DFT results

Diffusion of interstitial boron in orthorhombic Ni₂Si (Pnma) was studied in DFT (r2SCAN) (remark: not checked against measurements; reaching this path from the most stable site may cost more), where its migration energy E_m along [010] excluding zero-point energy equals 0.52 eV and its E_m along [010] (with ZPE) equals 0.49 eV.